Computed values

Crystal & Symmetry & Theory & DOS near E$_F$ (about ±0.2 eV) [states/eV per atom] & Near-E$_F$ spin polarization [%] & Maximum atom-resolved spin moment [μ_B] \\
\hline
Fe3MnB2 & Fmm2 & DFT-PBEsol & 0.977 & 6.45 & 1.633 \\
Mn2Al2PbSi & P4mm & DFT (LDA) & 0.799 & -60.13 & 1.389 \\